{"compound": "low-density a-InGaZnO₄ (ρ = 4.75 g/cm³)", "system": "Ga atom (bonded to 4 O; 3.75 Å from the defect) at an O vacancy holding one H (charge +1; as H on metal; the missing O was bonded to 2 In and 1 Ga; nearest metals Ga at 1.8 Å, In at 2.3 Å, In at 2.4 Å, Ga at 3.3 Å and Zn at 3.4 Å)", "method": "r2SCAN meta-GGA", "remark": "such values missed their lab check; a learned potential made the glass", "⁷¹Ga quadrupole coupling constant (C_Q) [MHz]": 24.9, "asymmetry ηQ of the quadrupole coupling tensor": 0.36}
{"compound": "a-Ga₂O₃", "system": "Ga atom (bonded to 4 O; to 5 O without the defect; 3.89 Å from the defect) at interstitial H (charge -1; as H on metal; nearest metals Ga at 1.6 Å, Ga at 2.3 Å, Ga at 2.6 Å, Ga at 2.7 Å and Ga at 3.1 Å)", "method": "r2SCAN meta-GGA", "remark": "such values missed their lab check; a learned potential made the glass; usually not the lowest form at this charge; includes a lasting rearrangement of the glass", "⁷¹Ga quadrupole coupling constant (C_Q) [MHz]": -17.0, "asymmetry ηQ of the quadrupole coupling tensor": 0.31}